Relaxed structures from a DFT study of AlH3(N(CH3)3) adsorbed on Al-terminated Al3Ti(110) precovered with 17.1 Al per nm²

They can include metastable forms and reference structures, such as a clean host or a free molecule. Learned potentials proposed many of the starting structures, and made any amorphous part.

A slab (Al91C3H12NTi18), relaxed in rev-vdW-DF2 with the first 48 atoms held:
125
Lattice="10.842 0 0 -2.7105 12.9145 0 0 0 30" pbc="T T F"
Al 1.355 2.152 6
Al 4.066 2.152 6
Al 6.776 2.152 6
Al 9.487 2.152 6
Al -1.355 6.457 6
Al 1.355 6.457 6
Al 4.066 6.457 6
Al 6.776 6.457 6
Al -1.355 10.762 6
Al 1.355 10.762 6
Al 4.066 10.762 6
Al 6.776 10.762 6
Al 0 0 7.355
Ti 2.711 0 7.355
Al 5.421 0 7.355
Ti 8.132 0 7.355
Ti 0 4.305 7.355
Al 2.71 4.305 7.355
Ti 5.421 4.305 7.355
Al 8.132 4.305 7.355
Al 0 8.61 7.355
Ti 2.711 8.61 7.355
Al 5.421 8.61 7.355
Ti 8.131 8.61 7.355
Al 1.355 2.152 8.71
Al 4.066 2.152 8.71
Al 6.776 2.152 8.71
Al 9.487 2.152 8.71
Al -1.355 6.457 8.71
Al 1.355 6.457 8.71
Al 4.066 6.457 8.71
Al 6.776 6.457 8.71
Al -1.355 10.762 8.71
Al 1.355 10.762 8.71
Al 4.066 10.762 8.71
Al 6.776 10.762 8.71
Ti 0 0 10.066
Al 2.711 0 10.066
Ti 5.421 0 10.066
Al 8.132 0 10.066
Al 0 4.305 10.066
Ti 2.71 4.305 10.066
Al 5.421 4.305 10.066
Ti 8.132 4.305 10.066
Ti 0 8.61 10.066
Al 2.711 8.61 10.066
Ti 5.421 8.61 10.066
Al 8.131 8.61 10.066
Al 1.362 2.157 11.413
Al 4.061 2.163 11.412
Al 6.776 2.158 11.409
Al 9.489 2.154 11.403
Al -1.355 6.458 11.403
Al 1.359 6.461 11.415
Al 4.065 6.46 11.419
Al 6.773 6.456 11.413
Al -1.349 10.759 11.408
Al 1.356 10.755 11.412
Al 4.074 10.751 11.402
Al 6.777 10.758 11.406
Ti 2.726 0.002 12.739
Ti 8.138 0 12.696
Ti 0.001 4.315 12.707
Ti 8.13 8.603 12.703
Al 0.01 0.001 12.834
Al 5.437 0.011 12.791
Ti 5.413 4.293 12.773
Al -0.006 8.591 12.839
Ti 2.713 8.629 12.802
Al 5.427 8.586 12.847
Al 2.703 4.34 12.86
Al 8.135 4.317 12.866
Al 6.769 2.123 14.147
Al 1.341 2.189 14.12
Al 4.043 2.165 14.117
Al 9.482 2.163 14.105
Al 6.761 6.445 14.143
Al 9.479 6.461 14.12
Al -1.361 10.744 14.114
Al 6.78 10.74 14.107
Al 1.337 10.768 14.103
Al 4.079 10.789 14.085
Al 1.354 6.468 14.152
Al 4.054 6.464 14.164
Al 2.621 0.028 15.548
Al 5.365 0.003 15.524
Al -0.059 4.319 15.492
Al 8.113 8.6 15.498
Al 5.418 12.901 15.483
Al 5.352 4.237 15.64
Al 10.795 0.001 15.658
Al 8.069 4.298 15.743
Al -0.011 8.618 15.69
Al 5.4 8.585 15.716
Al 2.645 4.338 15.784
Al 2.697 8.714 15.763
Al 6.759 2.052 16.936
Al 9.437 2.141 16.917
Al 1.245 2.204 16.937
Al 6.793 10.719 16.917
Al -1.396 10.758 16.909
Al 4.155 10.854 16.949
Al 3.899 2.09 17.036
Al 1.312 6.489 16.983
Al 4.042 6.455 16.99
Al 6.753 6.45 16.978
Al 9.457 6.469 16.965
Al 1.251 10.893 17.002
Al 5.417 0.166 18.347
H 3.896 11.747 18.418
H 1.561 11.75 18.523
H 3.992 1.212 18.561
H 7.911 1.103 19.877
H 6.029 2.638 20.067
N 5.921 0.543 20.344
H 4.982 12.288 20.257
C 7.389 0.391 20.532
H 4.444 2.038 20.633
C 5.53 1.921 20.733
H 2.788 11.458 20.897
H 1.414 12.59 21.057
C 2.497 12.474 21.196
H 7.652 0.59 21.584
H 5.832 2.116 21.776
H 2.754 12.633 22.257

A slab (Al91C3H12NTi18), relaxed in rev-vdW-DF2 with the first 48 atoms held:
125
Lattice="10.842 0 0 -2.7105 12.9145 0 0 0 30" pbc="T T F"
Al 1.355 2.152 6
Al 4.066 2.152 6
Al 6.776 2.152 6
Al 9.487 2.152 6
Al -1.355 6.457 6
Al 1.355 6.457 6
Al 4.066 6.457 6
Al 6.776 6.457 6
Al -1.355 10.762 6
Al 1.355 10.762 6
Al 4.066 10.762 6
Al 6.776 10.762 6
Al 0 0 7.355
Ti 2.711 0 7.355
Al 5.421 0 7.355
Ti 8.132 0 7.355
Ti 0 4.305 7.355
Al 2.71 4.305 7.355
Ti 5.421 4.305 7.355
Al 8.132 4.305 7.355
Al 0 8.61 7.355
Ti 2.711 8.61 7.355
Al 5.421 8.61 7.355
Ti 8.131 8.61 7.355
Al 1.355 2.152 8.71
Al 4.066 2.152 8.71
Al 6.776 2.152 8.71
Al 9.487 2.152 8.71
Al -1.355 6.457 8.71
Al 1.355 6.457 8.71
Al 4.066 6.457 8.71
Al 6.776 6.457 8.71
Al -1.355 10.762 8.71
Al 1.355 10.762 8.71
Al 4.066 10.762 8.71
Al 6.776 10.762 8.71
Ti 0 0 10.066
Al 2.711 0 10.066
Ti 5.421 0 10.066
Al 8.132 0 10.066
Al 0 4.305 10.066
Ti 2.71 4.305 10.066
Al 5.421 4.305 10.066
Ti 8.132 4.305 10.066
Ti 0 8.61 10.066
Al 2.711 8.61 10.066
Ti 5.421 8.61 10.066
Al 8.131 8.61 10.066
Al 1.355 2.154 11.403
Al 4.062 2.159 11.412
Al 6.777 2.163 11.409
Al 9.482 2.157 11.411
Al -1.356 6.458 11.403
Al 1.358 6.46 11.416
Al 4.065 6.458 11.424
Al 6.772 6.458 11.409
Al -1.358 10.757 11.405
Al 1.35 10.751 11.4
Al 4.068 10.755 11.415
Al 6.768 10.759 11.409
Ti 8.115 0.006 12.737
Ti 0.004 4.314 12.708
Ti 8.129 8.604 12.705
Ti -0.007 12.91 12.697
Al 5.404 0.011 12.791
Al 10.831 0.001 12.834
Ti 5.421 4.292 12.772
Al 8.138 4.333 12.85
Al -0.007 8.591 12.846
Ti 2.713 8.628 12.8
Al 5.428 8.584 12.845
Al 2.707 4.327 12.874
Al 4.073 2.125 14.146
Al 1.363 2.159 14.103
Al 6.797 2.166 14.116
Al 9.5 2.19 14.12
Al 6.781 6.449 14.136
Al -1.348 6.455 14.125
Al -1.361 10.736 14.109
Al 6.78 10.745 14.114
Al 1.341 10.788 14.083
Al 4.082 10.77 14.105
Al 1.371 6.478 14.151
Al 4.075 6.457 14.172
Al 5.474 0.006 15.523
Al 8.219 0.012 15.545
Al 0.072 4.319 15.497
Al 8.135 8.595 15.5
Al 0.001 12.913 15.48
Al 5.487 4.238 15.638
Al 8.202 4.306 15.745
Al 0.011 8.617 15.705
Al 5.424 8.591 15.716
Al -2.664 12.911 15.659
Al 2.78 4.326 15.777
Al 2.721 8.717 15.76
Al 4.083 2.061 16.93
Al 1.41 2.152 16.921
Al 9.602 2.188 16.929
Al -1.379 10.738 16.914
Al 6.808 10.741 16.916
Al 1.264 10.87 16.949
Al 6.944 2.078 17.032
Al 6.809 6.445 16.969
Al -1.327 6.469 16.976
Al 1.371 6.472 16.974
Al 4.097 6.471 16.996
Al 4.163 10.884 16.999
Al 5.421 0.17 18.345
H 1.52 11.751 18.424
H 3.855 11.753 18.517
H 6.852 1.215 18.561
H 2.912 1.027 19.89
H 4.721 2.651 20.027
N 4.931 0.568 20.342
H 0.501 12.236 20.321
C 3.474 0.359 20.558
H 6.345 2.133 20.567
C 5.268 1.971 20.695
H 2.741 11.517 20.934
H 4.065 12.712 21.04
C 2.991 12.551 21.202
H 3.219 0.58 21.608
H 4.982 2.172 21.741
H 2.747 12.725 22.265

A slab (Al91C3H12NTi18), relaxed in rev-vdW-DF2 with the first 48 atoms held:
125
Lattice="10.842 0 0 -2.7105 12.9145 0 0 0 30" pbc="T T F"
Al 1.355 2.152 6
Al 4.066 2.152 6
Al 6.776 2.152 6
Al 9.487 2.152 6
Al -1.355 6.457 6
Al 1.355 6.457 6
Al 4.066 6.457 6
Al 6.776 6.457 6
Al -1.355 10.762 6
Al 1.355 10.762 6
Al 4.066 10.762 6
Al 6.776 10.762 6
Al 0 0 7.355
Ti 2.711 0 7.355
Al 5.421 0 7.355
Ti 8.132 0 7.355
Ti 0 4.305 7.355
Al 2.71 4.305 7.355
Ti 5.421 4.305 7.355
Al 8.132 4.305 7.355
Al 0 8.61 7.355
Ti 2.711 8.61 7.355
Al 5.421 8.61 7.355
Ti 8.131 8.61 7.355
Al 1.355 2.152 8.71
Al 4.066 2.152 8.71
Al 6.776 2.152 8.71
Al 9.487 2.152 8.71
Al -1.355 6.457 8.71
Al 1.355 6.457 8.71
Al 4.066 6.457 8.71
Al 6.776 6.457 8.71
Al -1.355 10.762 8.71
Al 1.355 10.762 8.71
Al 4.066 10.762 8.71
Al 6.776 10.762 8.71
Ti 0 0 10.066
Al 2.711 0 10.066
Ti 5.421 0 10.066
Al 8.132 0 10.066
Al 0 4.305 10.066
Ti 2.71 4.305 10.066
Al 5.421 4.305 10.066
Ti 8.132 4.305 10.066
Ti 0 8.61 10.066
Al 2.711 8.61 10.066
Ti 5.421 8.61 10.066
Al 8.131 8.61 10.066
Al 1.355 2.141 11.409
Al 4.069 2.146 11.412
Al 9.491 2.148 11.412
Al 6.776 2.151 11.403
Al -1.346 6.46 11.409
Al 1.353 6.465 11.414
Al 4.071 6.469 11.4
Al 6.779 6.462 11.405
Al -1.351 10.761 11.409
Al 1.356 10.761 11.424
Al 4.063 10.76 11.416
Al 6.777 10.762 11.403
Ti 0.017 4.299 12.737
Ti 5.429 4.309 12.697
Ti 8.135 8.616 12.704
Ti 5.417 12.905 12.708
Ti 2.71 0.013 12.772
Al 2.728 4.294 12.791
Al 8.143 4.304 12.834
Al -0.007 8.636 12.845
Ti 2.708 8.591 12.8
Al 5.428 8.629 12.845
Al 8.125 12.887 12.85
Al 2.714 12.893 12.874
Al 1.335 2.14 14.116
Al 6.769 2.146 14.102
Al 9.474 2.116 14.12
Al 4.059 2.18 14.147
Al 1.34 6.45 14.104
Al 4.081 6.432 14.082
Al -1.359 6.475 14.114
Al 6.782 6.484 14.109
Al -1.359 10.771 14.135
Al 6.77 10.765 14.125
Al 4.051 10.742 14.151
Al 1.346 10.763 14.172
Al -0.086 4.294 15.545
Al 2.659 4.299 15.523
Al 5.422 4.307 15.481
Al 8.129 8.625 15.499
Al 5.35 12.902 15.497
Al 2.646 0.067 15.638
Al 10.773 0.001 15.746
Al 8.086 4.309 15.659
Al -0.002 8.63 15.715
Al 5.411 8.604 15.704
Al 2.701 8.504 15.76
Al 2.642 12.894 15.777
Al 9.373 2.118 16.93
Al 4.049 2.244 16.931
Al 6.723 2.153 16.921
Al 4.159 6.353 16.945
Al 6.802 6.483 16.913
Al 9.456 6.48 16.916
Al 1.189 2.229 17.035
Al 1.259 6.339 16.997
Al 1.325 10.749 16.996
Al 4.051 10.748 16.974
Al -1.387 10.776 16.969
Al 6.749 10.752 16.976
Al 2.713 4.142 18.343
H 3.902 5.479 18.422
H 1.568 5.473 18.515
H 1.283 3.098 18.563
H 5.211 3.217 19.873
H 3.339 1.668 20.058
N 3.216 3.763 20.34
H 4.981 4.943 20.263
C 4.683 3.922 20.531
H 1.748 2.257 20.621
C 2.833 2.381 20.725
H 2.78 5.758 20.898
H 1.413 4.616 21.051
C 2.495 4.739 21.192
H 4.944 3.719 21.583
H 3.134 2.185 21.768
H 2.75 4.579 22.254

A slab (Al91C3H12NTi18), relaxed in rev-vdW-DF2 with the first 48 atoms held:
125
Lattice="10.842 0 0 -2.7105 12.9145 0 0 0 30" pbc="T T F"
Al 1.355 2.152 6
Al 4.066 2.152 6
Al 6.776 2.152 6
Al 9.487 2.152 6
Al -1.355 6.457 6
Al 1.355 6.457 6
Al 4.066 6.457 6
Al 6.776 6.457 6
Al -1.355 10.762 6
Al 1.355 10.762 6
Al 4.066 10.762 6
Al 6.776 10.762 6
Al 0 0 7.355
Ti 2.711 0 7.355
Al 5.421 0 7.355
Ti 8.132 0 7.355
Ti 0 4.305 7.355
Al 2.71 4.305 7.355
Ti 5.421 4.305 7.355
Al 8.132 4.305 7.355
Al 0 8.61 7.355
Ti 2.711 8.61 7.355
Al 5.421 8.61 7.355
Ti 8.131 8.61 7.355
Al 1.355 2.152 8.71
Al 4.066 2.152 8.71
Al 6.776 2.152 8.71
Al 9.487 2.152 8.71
Al -1.355 6.457 8.71
Al 1.355 6.457 8.71
Al 4.066 6.457 8.71
Al 6.776 6.457 8.71
Al -1.355 10.762 8.71
Al 1.355 10.762 8.71
Al 4.066 10.762 8.71
Al 6.776 10.762 8.71
Ti 0 0 10.066
Al 2.711 0 10.066
Ti 5.421 0 10.066
Al 8.132 0 10.066
Al 0 4.305 10.066
Ti 2.71 4.305 10.066
Al 5.421 4.305 10.066
Ti 8.132 4.305 10.066
Ti 0 8.61 10.066
Al 2.711 8.61 10.066
Ti 5.421 8.61 10.066
Al 8.131 8.61 10.066
Al 1.355 2.153 11.403
Al 4.069 2.155 11.415
Al 6.776 2.155 11.419
Al 9.484 2.151 11.413
Al 4.066 6.45 11.412
Al 6.785 6.446 11.402
Al -1.355 6.453 11.406
Al 1.361 6.454 11.408
Al -1.353 10.763 11.404
Al 1.362 10.767 11.413
Al 4.061 10.773 11.412
Al 6.776 10.768 11.41
Ti 2.712 0.01 12.707
Ti -0.002 4.297 12.703
Ti 2.725 8.612 12.739
Ti 8.138 8.61 12.697
Al 2.704 4.285 12.839
Ti 5.424 4.324 12.802
Al 8.138 4.281 12.847
Al 0.01 8.61 12.834
Al 5.436 8.62 12.791
Ti 5.413 12.902 12.773
Al 0.003 0.012 12.866
Al 5.414 0.034 12.859
Al 9.471 2.139 14.143
Al 1.347 2.155 14.12
Al -1.351 6.434 14.107
Al 1.349 6.438 14.114
Al 4.047 6.463 14.102
Al 6.789 6.484 14.084
Al 6.769 10.732 14.148
Al -1.361 10.772 14.105
Al 1.341 10.798 14.12
Al 4.043 10.774 14.117
Al 4.064 2.163 14.152
Al 6.764 2.158 14.164
Al 2.65 0.013 15.492
Al -0.019 4.294 15.498
Al 2.62 8.635 15.547
Al 5.364 8.611 15.524
Al 8.127 8.595 15.484
Al 5.352 12.843 15.642
Al 2.698 4.311 15.69
Al 8.11 4.277 15.716
Al -0.049 8.608 15.658
Al 8.068 12.904 15.743
Al 5.355 0.03 15.783
Al 5.407 4.406 15.761
Al -1.339 6.411 16.916
Al 1.314 6.451 16.909
Al 6.865 6.545 16.948
Al -1.405 10.748 16.917
Al 6.758 10.659 16.941
Al 1.244 10.812 16.937
Al 6.752 2.147 16.99
Al 9.463 2.142 16.978
Al 1.325 2.162 16.965
Al 4.022 2.181 16.983
Al 3.961 6.583 16.999
Al 3.898 10.697 17.037
Al 5.414 8.769 18.347
H 6.605 7.435 18.416
H 4.268 7.438 18.519
H 3.989 9.815 18.559
H 7.883 9.746 19.894
H 5.957 11.226 20.106
H 7.709 8.003 20.236
N 5.909 9.124 20.351
C 7.38 9.007 20.533
H 4.393 10.573 20.672
C 5.482 10.484 20.764
H 5.539 7.104 20.867
H 4.137 8.197 21.052
C 5.223 8.107 21.185
H 7.639 9.188 21.59
H 5.785 10.671 21.808
H 5.479 8.252 22.248

A slab (Al90Ti18), relaxed in rev-vdW-DF2 with the first 48 atoms held:
108
Lattice="10.842 0 0 -2.7105 12.9145 0 0 0 30" pbc="T T F"
Al 1.355 2.152 6
Al 4.066 2.152 6
Al 6.776 2.152 6
Al 9.487 2.152 6
Al -1.355 6.457 6
Al 1.355 6.457 6
Al 4.066 6.457 6
Al 6.776 6.457 6
Al -1.355 10.762 6
Al 1.355 10.762 6
Al 4.066 10.762 6
Al 6.776 10.762 6
Al 0 0 7.355
Ti 2.711 0 7.355
Al 5.421 0 7.355
Ti 8.132 0 7.355
Ti 0 4.305 7.355
Al 2.71 4.305 7.355
Ti 5.421 4.305 7.355
Al 8.132 4.305 7.355
Al 0 8.61 7.355
Ti 2.711 8.61 7.355
Al 5.421 8.61 7.355
Ti 8.131 8.61 7.355
Al 1.355 2.152 8.71
Al 4.066 2.152 8.71
Al 6.776 2.152 8.71
Al 9.487 2.152 8.71
Al -1.355 6.457 8.71
Al 1.355 6.457 8.71
Al 4.066 6.457 8.71
Al 6.776 6.457 8.71
Al -1.355 10.762 8.71
Al 1.355 10.762 8.71
Al 4.066 10.762 8.71
Al 6.776 10.762 8.71
Ti 0 0 10.066
Al 2.711 0 10.066
Ti 5.421 0 10.066
Al 8.132 0 10.066
Al 0 4.305 10.066
Ti 2.71 4.305 10.066
Al 5.421 4.305 10.066
Ti 8.132 4.305 10.066
Ti 0 8.61 10.066
Al 2.711 8.61 10.066
Ti 5.421 8.61 10.066
Al 8.131 8.61 10.066
Al 1.357 2.153 11.408
Al 4.066 2.152 11.412
Al 6.777 2.151 11.407
Al 9.487 2.153 11.408
Al -1.355 6.457 11.408
Al 1.354 6.46 11.409
Al 4.066 6.457 11.408
Al 6.777 6.455 11.41
Al -1.354 10.763 11.409
Al 1.356 10.762 11.409
Al 4.066 10.761 11.41
Al 6.777 10.762 11.408
Ti 2.714 0.001 12.711
Ti 8.134 0 12.71
Ti 0 4.305 12.712
Ti 5.421 4.304 12.713
Ti 2.711 8.61 12.712
Ti 8.133 8.61 12.712
Al 0.003 0.002 12.856
Al 5.424 0.002 12.86
Al 2.711 4.306 12.864
Al 8.133 4.307 12.862
Al 0 8.608 12.861
Al 5.423 8.608 12.862
Al 1.356 2.153 14.131
Al 4.067 2.155 14.136
Al 6.779 2.155 14.127
Al 9.488 2.153 14.126
Al -1.354 6.457 14.13
Al 1.356 6.458 14.13
Al 4.066 6.457 14.131
Al 6.777 6.46 14.131
Al -1.353 10.765 14.128
Al 1.356 10.761 14.132
Al 4.067 10.762 14.13
Al 6.779 10.763 14.127
Al 2.709 0.006 15.516
Al -0.001 4.308 15.513
Al 5.418 4.307 15.513
Al 2.716 8.614 15.513
Al 8.137 8.609 15.514
Al 5.419 12.913 15.512
Al 5.419 0.002 15.729
Al 10.839 0.001 15.726
Al 8.13 4.304 15.746
Al 0.005 8.62 15.738
Al 5.427 8.614 15.741
Al 2.708 4.307 15.754
Al 1.358 2.147 16.971
Al 6.774 2.15 16.966
Al 9.489 2.148 16.96
Al 4.066 2.151 16.974
Al -1.352 6.464 16.97
Al 1.356 6.464 16.964
Al 4.069 6.464 16.971
Al 6.779 6.46 16.968
Al -1.351 10.774 16.963
Al 1.362 10.769 16.974
Al 4.066 10.768 16.966
Al 6.777 10.77 16.967
